Calculated properties

crystal & symmetry & case & theory & remark & result \\
\hline
siloxane-bridged α-quartz SiO$_{2}$(0001), bare & - & Si atom (in C3H9Si; bonded to 3 C, and to O of the surface) of the adsorbed product of the step SiMe3(NMe2) → SiMe3* + NMe2*, surface coverage 0.70 nm⁻² & r2SCAN ΔSCF on r2SCAN+rVV10 geometries & not checked against measurements; the product may have lower forms & Si 2p3/2 CLS (reference: Si bonded to N and 3 C in SiMe3(NMe2) vapor) 0.61 eV; initial-state part of the Si 2p3/2 BE shift, referenced to Si bonded to N and 3 C in gaseous SiMe3(NMe2) 1.14 eV; final-state relaxation contribution to the Si 2p3/2 core-level binding-energy shift vs. gaseous SiMe3(NMe2) (Si bonded to N and 3 C) -0.53 eV \\
m-phase Hf$_{0.5}$Zr$_{0.5}$O$_{2}$ (P21/c) containing yttrium at 6.25% and phosphorus at 6.25% of all cations & - & cell and ions relaxed to zero stress, single Hf$_{14}$Zr$_{14}$Y$_{2}$P$_{2}$O$_{64}$ SQS cell & HSE06 & not checked against measurements & calculated band gap (counting any defect levels) 5.41 eV \\
rhombohedral bismuth telluride & R$\bar{3}$m, no. 166 & W$_\text{Bi}$ center, dopant-favourable growth limit, (Δμ_W, Δμ_Bi) = (0, -0.42) eV with respect to the elements & r2SCAN+rVV10 with HSE06 band edges & not checked against measurements & defect formation energy of the +3 charge state for E$_{F}$ at the valence band edge 1.17 eV; defect formation energy of the +2 charge state for E$_{F}$ at the valence band edge 1.27 eV; defect formation energy of the +1 charge state for E$_{F}$ at the valence band edge 1.40 eV; defect formation energy of the 0 charge state for E$_{F}$ at the valence band edge 1.67 eV; formation energy for E$_{F}$ in the middle of the band gap 1.67 eV \\
ZrCl$_{4}$ on GaAs(100)-(2×2) capped by As-S mixed dimers & - & molecular adsorption, coverage 0.78 nm⁻² & rev-vdW-DF2//r2SCAN+rVV10 & not checked against measurements & adsorption energy, defined as E(adsorbate/surface) − E(surface) − E(free adsorbate) -0.82 eV \\
the reaction Al(CH3)3* → Al(CH3)2* + CH3* on Al-terminated Al3Ta(110) precovered with 8.6 CH3O per nm² & - & 1.4 nm² cell & harmonic transition-state theory on RPBE//rev-vdW-DF2 & the surface itself rearranges; the layer rearranges into a higher form than its reference, and a lower one may exist; an adsorbed state may be short-lived; the layer has a lower arrangement that the search missed; the saddle has no imaginary mode on a rigid slab; getting through the layer probably has a higher barrier & log10 k$_{b}$ (s⁻¹ per site, unit coverages) at 300 °C -15.4 \\
hexagonal titanium silicon carbide & P6$_{3}$/mmc, no. 194 & vanadium diffusion by exchange with a vacancy, replacing silicon, with a silicon-site vacancy as its partner & PBEsol on r2SCAN geometries & the same calculation in r2SCAN missed its lab check; diffusion in real samples may be far faster & activation energy for diffusion including the vacancy formation energy relative to bulk silicon 3.39 eV \\
amorphous gallium zinc oxide with an atomic Ga:Zn ratio of 2:1 & - & Ga atom (bonded to 4 O; 3.43 Å from the defect) at an O vacancy (charge 0; the missing O was bonded to 3 Ga; nearest metals Ga at 1.4 Å, Ga at 1.5 Å, Ga at 2.8 Å, Ga at 3.4 Å and Ga at 3.6 Å) & r2SCAN & not checked against measurements; a learned potential made the glass; includes a lasting rearrangement of the glass; with the core hole its sign may differ & Ga 1s XPS binding energy shift (initial-state approximation) referenced to the mean of all Ga sites in the defect-free film 0.08 eV; initial-state Ga 1s core-level shift (CLS) from the same atom's binding energy in the pristine structure -0.29 eV \\
amorphous indium zinc oxide with an atomic In:Zn ratio of 5:1 & - & Zn atom (bonded to 5 O; 2.78 Å from the defect) at interstitial H (charge +1; as a hydroxyl; nearest metals In at 2.4 Å, In at 2.6 Å, Zn at 2.8 Å, In at 2.8 Å and In at 2.8 Å) & r2SCAN & not checked against measurements; a learned potential made the glass; without the cell's charged background, about 0.2 eV higher per unit of positive charge; with the core hole its sign may differ & Zn 1s XPS binding energy shift (initial-state approximation) referenced to the mean of all Zn sites in the defect-free film 0.49 eV; initial-state Zn 1s core-level shift (CLS) from the same atom's binding energy in the pristine structure 0.19 eV \\
clean Co(0001) surface & - & C atom (bonded to 3 H and C) of intact adsorbed Pt(MeCp)Me3, surface coverage 1.19 nm⁻² & r2SCAN on r2SCAN+rVV10 geometries & at best metastable, as a reacted form is lower & ground-state q$_{Bader}$(C) 0.07 e; Bader charge of C with the core hole (hole charge included) -1.15 e; extra electrons in the adsorbate's Bader volumes with the core hole relative to the ground state (overestimate of charge transfer) 0.53 \\
amorphous 1:4:1 indium-gallium-zinc oxide & - & O atom (bonded to 2 Ga and 1 Zn; 3.20 Å from the defect) at interstitial H (charge +1; as a hydroxyl; nearest metals Zn at 2.4 Å, In at 2.7 Å, In at 2.8 Å, Zn at 2.9 Å and Ga at 3.2 Å) & r2SCAN & such values missed their lab check; a learned potential made the glass & ¹⁷O quadrupole coupling C_Q (eQV_zz/h) 4.76 MHz; quadrupolar asymmetry 0.55 \\
non-crystalline ZrO$_{2}$ layer over a non-crystalline Al$_{2}$O$_{3}$ underlayer & - & O atom (bonded to 1 Al at 1.77 Å and 3 Zr at 2.00 to 2.72 Å; 2.2 Å from the defect's centre; 0.3 Å into the amorphous ZrO2 from the interface) at an O vacancy (charge 0; 0.5 Å into the amorphous Al2O3 from the interface) in a stack & HSE06 ΔSCF & atoms' shifts narrowly missed their lab check; one small model of the interface & ΔBE (O 1s, same atom, with defect minus without) 0.19 eV \\
the reaction Ru(Cp)* + H* → Ru* + CpH* on Al-terminated RuAl(100) & - & - & optB88-vdW//rev-vdW-DF2 & the same calculation in rev-vdW-DF2 missed its lab check; the saddle is only one stage's, and another may be higher; DFT didn't follow the whole path; the saddle is mainly another motion than the bond's breaking & activation barrier from reactants adsorbed at infinite separation 2.33 eV \\